{"compound": "coincidence interface of Cu(111) with Al-terminated wurtzite AlN(0001)", "system": "13:9 surface unit cells, twist angle 13.9°, in-plane strain in AlN of -2.2% and -2.2%", "method": "PBEsol", "remark": "not checked against measurements; an idealized interface", "W_sep for cleavage within the Cu, interfacial Cu layer left on the interface [J/m2]": 2.93}